First-principles data

Calculations on Nb$_2$SiTe$_4$ (P2$_1$/c, monoclinic) with HSE06 yield a calculated direct band gap of 0.67 eV.